## cubic As₄PbS₈ (space group No. 216), at 4.5 GPa
r²SCAN results
density of states N(E) averaged over approximately EF ± 0.4 eV: 0.229 states/eV per atom